Computed values

At the PBEsol on rescaled r2SCAN geometries level, Br trapped at a vacancy of N in TaN in P-62m (Br next to 5 Ta and 6 N) (remark: not checked against measurements; the small cell strains the interstitial, raising its energy) shows an Eb of interstitial Br to the vacancy (no ZPE, Eb > 0 for attraction) of 3.46 eV and an energy released when the vacancy captures an interstitial Br atom (positive if exothermic, with r²SCAN zero-point correction) of 3.46 eV.
According to RPBE, Br trapped at a vacancy in Ni in Fm-3m (ferromagnetic, Br next to 12 Ni) (remark: not checked against measurements; the small cell strains the interstitial, raising its energy) has an Eb of interstitial Br to the vacancy (no ZPE, Eb > 0 for attraction) of 4.84 eV and an interstitial Br–vacancy binding energy including zero-point energy (positive = attractive) of 4.87 eV.